Calculated properties

InGa2Sb3 in Imm2, at 1 GPa
functional: GGA-PBEsol
bulk modulus: 53 GPa